* the gas-phase reaction Si(OCH3)3(CH2CH2CH3) + Si(NH2)4 → Si(NH2)(OCH3)2(CH2CH2CH3) + Si(NH2)3(OCH3), second reactant: a molecular model of an amino group; surface modeled: silicon nitride: transition-state theory with Eckart tunneling on r2SCAN-D4//ωB97X-D3(BJ) (remark: not checked against measurements; a lower saddle may exist) log10 of the high-pressure-limit rate constant (cm³ molecule⁻¹ s⁻¹) at 100 °C -28.1, log10 of the high-pressure-limit rate constant (cm³ molecule⁻¹ s⁻¹) at 200 °C -25.9, log10 of the high-pressure-limit rate constant (cm³ molecule⁻¹ s⁻¹) at 300 °C -24.4, log10 of the high-pressure-limit rate constant (cm³ molecule⁻¹ s⁻¹) at 400 °C -23.3
* protonolysis reaction SiHCl3(g) + HN(CH3)2(g) → SiHCl2N(CH3)2(g) + HCl(g): transition-state theory with Eckart tunneling on ωB97M-V//ωB97X-D3(BJ) (remark: this method missed its lab check on rates) log10 of the high-pressure-limit rate constant (cm³ molecule⁻¹ s⁻¹) at 100 °C -17.3, log10 of the high-pressure-limit rate constant (cm³ molecule⁻¹ s⁻¹) at 200 °C -16.7, log10 of the high-pressure-limit rate constant (cm³ molecule⁻¹ s⁻¹) at 300 °C -16.4, log10 of the high-pressure-limit rate constant (cm³ molecule⁻¹ s⁻¹) at 400 °C -16.1
* gas-phase reaction Hf(CH3O)(MeCp)2(CH3) + HOSiH2OSiH2OH → Hf(OSiH2OSiH2OH)(CH3O)(MeCp)2 + CH4, second reactant: a molecular model of a pair of neighbouring silanols; surface modeled: silica: transition-state theory with Eckart tunneling on r2SCAN-D4//ωB97X-D3(BJ) (remark: not checked against measurements; a proton relay through the neighboring OH wasn't searched, and can be far lower) log10 of the high-pressure-limit rate constant (cm³ molecule⁻¹ s⁻¹) at 100 °C -18.7, log10 of the high-pressure-limit rate constant (cm³ molecule⁻¹ s⁻¹) at 200 °C -18.6, log10 of the high-pressure-limit rate constant (cm³ molecule⁻¹ s⁻¹) at 300 °C -18.6, log10 of the high-pressure-limit rate constant (cm³ molecule⁻¹ s⁻¹) at 400 °C -18.5
* protonolysis reaction TiBr4(g) + H2O2(g) → Ti(OOH)Br3(g) + HBr(g): transition-state theory with Eckart tunneling on r2SCAN-D4//ωB97X-D3(BJ) (remark: the same calculation in ωB97M-V missed its lab check on rates) log10 of the high-pressure-limit rate constant (cm³ molecule⁻¹ s⁻¹) at 100 °C -14.4, log10 of the high-pressure-limit rate constant (cm³ molecule⁻¹ s⁻¹) at 200 °C -14.4, log10 of the high-pressure-limit rate constant (cm³ molecule⁻¹ s⁻¹) at 300 °C -14.3, log10 of the high-pressure-limit rate constant (cm³ molecule⁻¹ s⁻¹) at 400 °C -14.2
* gas-phase oxidative addition Mo(CH2CHCH2)Cp(CO) + Si2H6 → Mo(CH2CHCH2)(SiH3)2Cp(CO): transition-state theory with Eckart tunneling on PW6B95-D3(BJ)//ωB97X-D3(BJ) (remark: the same calculation in ωB97M-V missed its lab check on rates; part of the path wasn't followed, so the barrier may be higher; overstated, as the saddle lies below the reactants; may be far slower at low pressure) log10 of the high-pressure-limit rate constant (cm³ molecule⁻¹ s⁻¹) at 100 °C -13.8, log10 of the high-pressure-limit rate constant (cm³ molecule⁻¹ s⁻¹) at 200 °C -14.1, log10 of the high-pressure-limit rate constant (cm³ molecule⁻¹ s⁻¹) at 300 °C -14.3, log10 of the high-pressure-limit rate constant (cm³ molecule⁻¹ s⁻¹) at 400 °C -14.4
* gas-phase ligand-exchange reaction WO2Cl2 + Zn(C2H5)2 → WO2(C2H5)Cl + Zn(C2H5)Cl: transition-state theory with Eckart tunneling on ωB97M-V//ωB97X-D3(BJ) (remark: not checked against measurements; overstated, as the saddle lies below the reactants) log10 of the high-pressure-limit rate constant (cm³ molecule⁻¹ s⁻¹) at 100 °C -15.9, log10 of the high-pressure-limit rate constant (cm³ molecule⁻¹ s⁻¹) at 200 °C -15.9, log10 of the high-pressure-limit rate constant (cm³ molecule⁻¹ s⁻¹) at 300 °C -15.9, log10 of the high-pressure-limit rate constant (cm³ molecule⁻¹ s⁻¹) at 400 °C -15.9
* gas-phase ligand-exchange reaction BCl3 + AlI3 → BCl2I + AlClI2: transition-state theory with Eckart tunneling on r2SCAN-D4//ωB97X-D3(BJ) (remark: not checked against measurements; overstated, as the saddle lies below the reactants) log10 of the high-pressure-limit rate constant (cm³ molecule⁻¹ s⁻¹) at 100 °C -14.5, log10 of the high-pressure-limit rate constant (cm³ molecule⁻¹ s⁻¹) at 200 °C -14.6, log10 of the high-pressure-limit rate constant (cm³ molecule⁻¹ s⁻¹) at 300 °C -14.6, log10 of the high-pressure-limit rate constant (cm³ molecule⁻¹ s⁻¹) at 400 °C -14.6
* gas-phase ligand exchange Ni(CH2CHCH2)Cp + Zn(C2H5)2 → Ni(C2H5)Cp + Zn(CH2CHCH2)(C2H5): transition-state theory with Eckart tunneling on PW6B95-D3(BJ)//ωB97X-D3(BJ) (remark: not checked against measurements) log10 of the high-pressure-limit rate constant (cm³ molecule⁻¹ s⁻¹) at 100 °C -22.0, log10 of the high-pressure-limit rate constant (cm³ molecule⁻¹ s⁻¹) at 200 °C -19.2, log10 of the high-pressure-limit rate constant (cm³ molecule⁻¹ s⁻¹) at 300 °C -17.7, log10 of the high-pressure-limit rate constant (cm³ molecule⁻¹ s⁻¹) at 400 °C -17.2
* the gas-phase abstraction Al(C2H5)3 + CH3 → Al(C2H4)(C2H5)2 + CH4: transition-state theory with Eckart tunneling on r2SCAN-D4//ωB97X-D3(BJ) log10 of the high-pressure-limit rate constant (cm³ molecule⁻¹ s⁻¹) at 100 °C -16.5, log10 of the high-pressure-limit rate constant (cm³ molecule⁻¹ s⁻¹) at 200 °C -15.9, log10 of the high-pressure-limit rate constant (cm³ molecule⁻¹ s⁻¹) at 300 °C -15.4, log10 of the high-pressure-limit rate constant (cm³ molecule⁻¹ s⁻¹) at 400 °C -15.0
* the gas-phase addition MoO2Cl2 + HI → MoO(OH)Cl2I: transition-state theory with Eckart tunneling on r2SCAN-D4//ωB97X-D3(BJ) (remark: not checked against measurements; may be far slower at low pressure) log10 of the high-pressure-limit rate constant (cm³ molecule⁻¹ s⁻¹) at 100 °C -20.2, log10 of the high-pressure-limit rate constant (cm³ molecule⁻¹ s⁻¹) at 200 °C -18.9, log10 of the high-pressure-limit rate constant (cm³ molecule⁻¹ s⁻¹) at 300 °C -17.9, log10 of the high-pressure-limit rate constant (cm³ molecule⁻¹ s⁻¹) at 400 °C -17.2
* gas-phase reaction Ru(C2H5)Cp(CO)2 + SiH(NH2)3 → RuHCp(CO)2 + Si(NH2)3(CH2CH3), second reactant: a molecular model of a hydride on nitride; surface modeled: silicon nitride: transition-state theory with Eckart tunneling on PBE0-D3(BJ)//ωB97X-D3(BJ) (remark: not checked against measurements; part of the path wasn't followed, so the barrier may be higher) log10 of the high-pressure-limit rate constant (cm³ molecule⁻¹ s⁻¹) at 100 °C -39.4, log10 of the high-pressure-limit rate constant (cm³ molecule⁻¹ s⁻¹) at 200 °C -34.4, log10 of the high-pressure-limit rate constant (cm³ molecule⁻¹ s⁻¹) at 300 °C -31.1, log10 of the high-pressure-limit rate constant (cm³ molecule⁻¹ s⁻¹) at 400 °C -28.8
* gas-phase ligand-exchange reaction SiH2Cl2 + Zn(C2H5)2 → SiHCl2CH2CH3 + ZnH(C2H5): transition-state theory with Eckart tunneling on PW6B95-D3(BJ)//ωB97X-D3(BJ) (remark: not checked against measurements) log10 of the high-pressure-limit rate constant (cm³ molecule⁻¹ s⁻¹) at 100 °C -29.1, log10 of the high-pressure-limit rate constant (cm³ molecule⁻¹ s⁻¹) at 200 °C -26.2, log10 of the high-pressure-limit rate constant (cm³ molecule⁻¹ s⁻¹) at 300 °C -24.3, log10 of the high-pressure-limit rate constant (cm³ molecule⁻¹ s⁻¹) at 400 °C -23.0
* the gas-phase addition MoOCl3 + H2 → MoH(OH)Cl3: transition-state theory with Eckart tunneling on ωB97M-V//ωB97X-D3(BJ) (remark: not checked against measurements; may be far slower at low pressure) log10 of the high-pressure-limit rate constant (cm³ molecule⁻¹ s⁻¹) at 100 °C -34.8, log10 of the high-pressure-limit rate constant (cm³ molecule⁻¹ s⁻¹) at 200 °C -30.3, log10 of the high-pressure-limit rate constant (cm³ molecule⁻¹ s⁻¹) at 300 °C -27.2, log10 of the high-pressure-limit rate constant (cm³ molecule⁻¹ s⁻¹) at 400 °C -25.0
* the gas-phase ligand exchange SiH3N(CH3)2 + Zn(C2H5)2 → SiH2(CH2CH3)(N(CH3)2) + ZnH(C2H5): transition-state theory with Eckart tunneling on ωB97M-V//ωB97X-D3(BJ) (remark: not checked against measurements) log10 of the high-pressure-limit rate constant (cm³ molecule⁻¹ s⁻¹) at 100 °C -28.8, log10 of the high-pressure-limit rate constant (cm³ molecule⁻¹ s⁻¹) at 200 °C -26.2, log10 of the high-pressure-limit rate constant (cm³ molecule⁻¹ s⁻¹) at 300 °C -24.4, log10 of the high-pressure-limit rate constant (cm³ molecule⁻¹ s⁻¹) at 400 °C -23.2
* the gas-phase ligand exchange Ti(N(CH3)2)4 + Si2H6 → TiH(N(CH3)2)3 + CH3N(CH3)SiH2SiH3: transition-state theory with Eckart tunneling on PBE0-D3(BJ)//ωB97X-D3(BJ) (remark: not checked against measurements) log10 of the high-pressure-limit rate constant (cm³ molecule⁻¹ s⁻¹) at 100 °C -21.3, log10 of the high-pressure-limit rate constant (cm³ molecule⁻¹ s⁻¹) at 200 °C -20.1, log10 of the high-pressure-limit rate constant (cm³ molecule⁻¹ s⁻¹) at 300 °C -19.2, log10 of the high-pressure-limit rate constant (cm³ molecule⁻¹ s⁻¹) at 400 °C -18.6
* gas-phase reaction between Ti(CH3)Cl3 and SiH2 yielding the insertion product Ti(SiH2Cl)(CH3)Cl2: transition-state theory with Eckart tunneling on r2SCAN-D4//ωB97X-D3(BJ) (remark: the same calculation in ωB97M-V missed its lab check on rates; in ωB97M-V at 300 °C it's limited by collisions, so only an upper bound; overstated, as the saddle lies below the reactants; may be far slower at low pressure) log10 of the high-pressure-limit rate constant (cm³ molecule⁻¹ s⁻¹) at 100 °C -9.4, log10 of the high-pressure-limit rate constant (cm³ molecule⁻¹ s⁻¹) at 200 °C -9.3, log10 of the high-pressure-limit rate constant (cm³ molecule⁻¹ s⁻¹) at 300 °C -9.3, log10 of the high-pressure-limit rate constant (cm³ molecule⁻¹ s⁻¹) at 400 °C -9.2
* gas-phase ligand-exchange reaction WOCl4 + AlH3 → WH(O)Cl3 + AlH2Cl: transition-state theory with Eckart tunneling on PW6B95-D3(BJ)//ωB97X-D3(BJ) (ωB97X-V for some structures) (remark: not checked against measurements; in ωB97M-V at 300 °C it's limited by collisions, so only an upper bound; overstated, as the saddle lies below the reactants) log10 of the high-pressure-limit rate constant (cm³ molecule⁻¹ s⁻¹) at 100 °C -9.4, log10 of the high-pressure-limit rate constant (cm³ molecule⁻¹ s⁻¹) at 200 °C -9.3, log10 of the high-pressure-limit rate constant (cm³ molecule⁻¹ s⁻¹) at 300 °C -9.3, log10 of the high-pressure-limit rate constant (cm³ molecule⁻¹ s⁻¹) at 400 °C -9.3
* gas-phase reaction Mo(CO)5 + Si(NH2)4 → MoH(NHSi(NH2)3)(CO)5, second reactant: a molecular model of an amino group; surface modeled: silicon nitride: transition-state theory with Eckart tunneling on ωB97M-V//ωB97X-D3(BJ) (remark: not checked against measurements; the pair has a much lower bound form, so the molecule may stay on the site instead) log10 of the high-pressure-limit rate constant (cm³ molecule⁻¹ s⁻¹) at 100 °C -27.2, log10 of the high-pressure-limit rate constant (cm³ molecule⁻¹ s⁻¹) at 200 °C -24.6, log10 of the high-pressure-limit rate constant (cm³ molecule⁻¹ s⁻¹) at 300 °C -22.8, log10 of the high-pressure-limit rate constant (cm³ molecule⁻¹ s⁻¹) at 400 °C -21.6
* gas-phase ligand-exchange reaction MoOCl4 + AlI3 → MoOCl3I + AlClI2: transition-state theory with Eckart tunneling on ωB97M-V//ωB97X-D3(BJ) (remark: not checked against measurements; part of the path wasn't followed, so the barrier may be higher; overstated, as the saddle lies below the reactants) log10 of the high-pressure-limit rate constant (cm³ molecule⁻¹ s⁻¹) at 100 °C -10.4, log10 of the high-pressure-limit rate constant (cm³ molecule⁻¹ s⁻¹) at 200 °C -11.5, log10 of the high-pressure-limit rate constant (cm³ molecule⁻¹ s⁻¹) at 300 °C -12.2, log10 of the high-pressure-limit rate constant (cm³ molecule⁻¹ s⁻¹) at 400 °C -12.7
* silylation channel of the gas-phase SiCl4 + SiH4 reaction leading to SiH3SiCl3 + HCl: transition-state theory with Eckart tunneling on CCSD(T)//ωB97X-D3(BJ) (remark: not checked against measurements) log10 of the high-pressure-limit rate constant (cm³ molecule⁻¹ s⁻¹) at 100 °C -51.6, log10 of the high-pressure-limit rate constant (cm³ molecule⁻¹ s⁻¹) at 200 °C -43.3, log10 of the high-pressure-limit rate constant (cm³ molecule⁻¹ s⁻¹) at 300 °C -37.8, log10 of the high-pressure-limit rate constant (cm³ molecule⁻¹ s⁻¹) at 400 °C -34.0
* gas-phase reaction SiCl(CH3)3 + SiH3OSiOSiH3 → Si(CH3)3(SiCl(OSiH3)2), second reactant: a molecular model of a twofold Si, which is a silylene; surface modeled: silica: transition-state theory with Eckart tunneling on r2SCAN-D4//ωB97X-D3(BJ) (remark: not checked against measurements) log10 of the high-pressure-limit rate constant (cm³ molecule⁻¹ s⁻¹) at 100 °C -21.9, log10 of the high-pressure-limit rate constant (cm³ molecule⁻¹ s⁻¹) at 200 °C -20.6, log10 of the high-pressure-limit rate constant (cm³ molecule⁻¹ s⁻¹) at 300 °C -19.8, log10 of the high-pressure-limit rate constant (cm³ molecule⁻¹ s⁻¹) at 400 °C -19.1
* the gas-phase silylation SiHCl3 + Si2Cl6 → SiHCl2SiCl3 + SiCl4: transition-state theory with Eckart tunneling on ωB97M-V//ωB97X-D3(BJ) (remark: not checked against measurements) log10 of the high-pressure-limit rate constant (cm³ molecule⁻¹ s⁻¹) at 100 °C -55.9, log10 of the high-pressure-limit rate constant (cm³ molecule⁻¹ s⁻¹) at 200 °C -47.3, log10 of the high-pressure-limit rate constant (cm³ molecule⁻¹ s⁻¹) at 300 °C -41.7, log10 of the high-pressure-limit rate constant (cm³ molecule⁻¹ s⁻¹) at 400 °C -37.7
* the gas-phase silylation HfI4 + Si2H6 → Hf(SiH3)I3 + SiH3I: transition-state theory with Eckart tunneling on PBE0-D3(BJ)//ωB97X-D3(BJ) (remark: not checked against measurements) log10 of the high-pressure-limit rate constant (cm³ molecule⁻¹ s⁻¹) at 100 °C -31.4, log10 of the high-pressure-limit rate constant (cm³ molecule⁻¹ s⁻¹) at 200 °C -27.8, log10 of the high-pressure-limit rate constant (cm³ molecule⁻¹ s⁻¹) at 300 °C -25.5, log10 of the high-pressure-limit rate constant (cm³ molecule⁻¹ s⁻¹) at 400 °C -23.8
* the gas-phase reaction Al(CH3CH(CH3)O)(CH3)2 + Si(NH2)4 → Al(CH3CH(CH3)O)(CH3)(NH2) + Si(CH3)(NH2)3, second reactant: a molecular model of an amino group; surface modeled: silicon nitride: transition-state theory with Eckart tunneling on r2SCAN-D4//ωB97X-D3(BJ) (remark: not checked against measurements; the pair has a much lower bound form, so the molecule may stay on the site instead; another of the model's groups binds in the highest saddle, which may lie too low) log10 of the high-pressure-limit rate constant (cm³ molecule⁻¹ s⁻¹) at 100 °C -22.0, log10 of the high-pressure-limit rate constant (cm³ molecule⁻¹ s⁻¹) at 200 °C -21.1, log10 of the high-pressure-limit rate constant (cm³ molecule⁻¹ s⁻¹) at 300 °C -20.4, log10 of the high-pressure-limit rate constant (cm³ molecule⁻¹ s⁻¹) at 400 °C -20.0
* gas-phase protolytic ligand exchange between WF6 and (CH3)2NNH2 forming W(CH3N(CH3)NH)F5 and HF: transition-state theory with Eckart tunneling on ωB97M-V//ωB97X-D3(BJ) (remark: this method missed its lab check on rates) log10 of the high-pressure-limit rate constant (cm³ molecule⁻¹ s⁻¹) at 100 °C -24.9, log10 of the high-pressure-limit rate constant (cm³ molecule⁻¹ s⁻¹) at 200 °C -22.9, log10 of the high-pressure-limit rate constant (cm³ molecule⁻¹ s⁻¹) at 300 °C -21.6, log10 of the high-pressure-limit rate constant (cm³ molecule⁻¹ s⁻¹) at 400 °C -20.6
* gas-phase reaction Al(CH3CH(CH3)O)(CH3)2 + Si(NH2)4 → Al(NHSi(NH2)3)(CH3)2 + CH3CH(CH3)OH, second reactant: a molecular model of an amino group; surface modeled: silicon nitride: transition-state theory with Eckart tunneling on r2SCAN-D4//ωB97X-D3(BJ) (remark: not checked against measurements; overstated, as the saddle lies below the reactants) log10 of the high-pressure-limit rate constant (cm³ molecule⁻¹ s⁻¹) at 100 °C -10.8, log10 of the high-pressure-limit rate constant (cm³ molecule⁻¹ s⁻¹) at 200 °C -12.0, log10 of the high-pressure-limit rate constant (cm³ molecule⁻¹ s⁻¹) at 300 °C -12.7, log10 of the high-pressure-limit rate constant (cm³ molecule⁻¹ s⁻¹) at 400 °C -13.1
* the gas-phase abstraction Ru(PhEt)(chd) + OH → Ru(cyclo[CH2CHCHCHCHCH])(PhEt) + H2O, PhEt: ethylbenzene, chd: 1,3-cyclohexadiene: transition-state theory with Eckart tunneling on PBE0-D3(BJ)//ωB97X-D3(BJ) (remark: not checked against measurements; in ωB97M-V at 300 °C it's limited by collisions, so only an upper bound; part of the path wasn't followed, so the barrier may be higher; overstated, as the saddle lies below the reactants) log10 of the high-pressure-limit rate constant (cm³ molecule⁻¹ s⁻¹) at 100 °C -9.3, log10 of the high-pressure-limit rate constant (cm³ molecule⁻¹ s⁻¹) at 200 °C -9.2, log10 of the high-pressure-limit rate constant (cm³ molecule⁻¹ s⁻¹) at 300 °C -9.2, log10 of the high-pressure-limit rate constant (cm³ molecule⁻¹ s⁻¹) at 400 °C -9.2
* silylation channel of the gas-phase TiBr4 + SiHCl3 reaction leading to Ti(SiCl3)Br3 + HBr: transition-state theory with Eckart tunneling on ωB97M-V//ωB97X-D3(BJ) (remark: not checked against measurements) log10 of the high-pressure-limit rate constant (cm³ molecule⁻¹ s⁻¹) at 100 °C -42.5, log10 of the high-pressure-limit rate constant (cm³ molecule⁻¹ s⁻¹) at 200 °C -36.4, log10 of the high-pressure-limit rate constant (cm³ molecule⁻¹ s⁻¹) at 300 °C -32.4, log10 of the high-pressure-limit rate constant (cm³ molecule⁻¹ s⁻¹) at 400 °C -29.6
* the gas-phase abstraction MoCl4 + CH3 → MoCl3 + CH3Cl: transition-state theory with Eckart tunneling on ωB97M-V//ωB97X-D3(BJ) (remark: not checked against measurements) log10 of the high-pressure-limit rate constant (cm³ molecule⁻¹ s⁻¹) at 100 °C -18.0, log10 of the high-pressure-limit rate constant (cm³ molecule⁻¹ s⁻¹) at 200 °C -16.8, log10 of the high-pressure-limit rate constant (cm³ molecule⁻¹ s⁻¹) at 300 °C -16.0, log10 of the high-pressure-limit rate constant (cm³ molecule⁻¹ s⁻¹) at 400 °C -15.5
* the gas-phase ligand exchange Ir(acac)(CO)2 + SiH2I2 → IrI(CO)2 + SiH2IOC(CH3)(CHC(CH3)(O)), acac: acetylacetonate: transition-state theory with Eckart tunneling on ωB97M-V//ωB97X-D3(BJ) (remark: not checked against measurements) log10 of the high-pressure-limit rate constant (cm³ molecule⁻¹ s⁻¹) at 100 °C -25.2, log10 of the high-pressure-limit rate constant (cm³ molecule⁻¹ s⁻¹) at 200 °C -23.2, log10 of the high-pressure-limit rate constant (cm³ molecule⁻¹ s⁻¹) at 300 °C -21.9, log10 of the high-pressure-limit rate constant (cm³ molecule⁻¹ s⁻¹) at 400 °C -21.0
* the gas-phase reaction Hf(CH3O)3Cp + Si(NH2)4 → Hf(NHSi(NH2)3)(CH3O)2Cp + CH3OH, second reactant: a molecular model of an amino group; surface modeled: silicon nitride: transition-state theory with Eckart tunneling on ωB97M-V//ωB97X-D3(BJ) (remark: not checked against measurements; another of the model's groups binds in the highest saddle, which may lie too low; overstated, as the saddle lies below the reactants) log10 of the high-pressure-limit rate constant (cm³ molecule⁻¹ s⁻¹) at 100 °C -17.2, log10 of the high-pressure-limit rate constant (cm³ molecule⁻¹ s⁻¹) at 200 °C -17.1, log10 of the high-pressure-limit rate constant (cm³ molecule⁻¹ s⁻¹) at 300 °C -17.0, log10 of the high-pressure-limit rate constant (cm³ molecule⁻¹ s⁻¹) at 400 °C -16.9
* the gas-phase ligand exchange SiF4 + Si2H6 → SiHF3 + SiH3SiH2F: transition-state theory with Eckart tunneling on PBE0-D3(BJ)//ωB97X-D3(BJ) (remark: not checked against measurements) log10 of the high-pressure-limit rate constant (cm³ molecule⁻¹ s⁻¹) at 100 °C -36.7, log10 of the high-pressure-limit rate constant (cm³ molecule⁻¹ s⁻¹) at 200 °C -31.8, log10 of the high-pressure-limit rate constant (cm³ molecule⁻¹ s⁻¹) at 300 °C -28.6, log10 of the high-pressure-limit rate constant (cm³ molecule⁻¹ s⁻¹) at 400 °C -26.3